SOGGA gives SrCu₂SiTe₄ in I222 an energy of formation of -0.4 eV/atom. LDA predicts that Sr₃Zn₄Si₂ in C2/m has an energy of formation of -0.3 eV/atom. HSE06 gives Hf₃Sn in Pm-3m an energy of formation of -0.3 eV/atom. HSE06 gives Ba₆NiCu in P-31c an energy of formation of 0.0 eV/atom. r²SCAN+SOC gives TiMo2AlC2 in P63/mmc an energy of formation of -0.6 eV/atom. LDA gives FeNi₄Cu₂ in C2/m (remark: doubtful: it includes the strain energy of another functional's geometry) an energy of formation of 0.0 eV/atom. PBEsol predicts that AsSnPS₆ in R3 has an energy of formation of -0.1 eV/atom. MACE-MPA-0 (machine-learned potential) gives Cd₆SSeTe₄ in Cm an energy of formation of -0.4 eV/atom. MACE-MPA-0 (machine-learned potential) predicts that Co₂Pd₃Ni in C2/m has an energy of formation of 0.1 eV/atom. WC gives CoHfF₆ in R-3 (remark: doubtful: it includes the strain energy of another functional's geometry) an energy of formation of -2.9 eV/atom. vdW-DF2 predicts that CoNi₁₂Cu₃ in P4/mmm has an energy of formation of 0.0 eV/atom. WC gives Sr₃HfTiO₇ in I4mm (remark: doubtful: it includes the strain energy of another functional's geometry) an energy of formation of -3.5 eV/atom. BEEF-vdW gives Ni7Co in R-3m an energy of formation of 0.1 eV/atom. PBEsol gives Ba2ULi2S5 in C2/m an energy of formation of -1.7 eV/atom. PET-OMAD-S (machine-learned potential) predicts that SrLaCu₂Sn₁₂ in I4/mmm has an energy of formation of -0.2 eV/atom. PET-OMat-S (machine-learned potential) gives Nb3Co4Ge4 in Immm an energy of formation of -0.4 eV/atom.